| crystal | case | functional | remark | ¹⁷O quadrupolar coupling constant C_Q [MHz] |
|---|---|---|---|---|
| low-density a-InGaZnO₄ model with ρ = 4.75 g·cm⁻³ | O atom (bonded to 1 In and 2 Ga; 3.95 Å from the defect) at an O vacancy holding two H (charge +2; as one H on metal and a hydroxyl; the missing O was bonded to 2 In and 1 Zn; nearest metals In at 2.0 Å, Zn at 2.5 Å, Zn at 2.8 Å, Zn at 3.7 Å and Ga at 4.0 Å) | HSE06 on r²SCAN geometries | such values missed their lab check; a learned potential made the glass; includes a lasting rearrangement of the glass | 5.40 |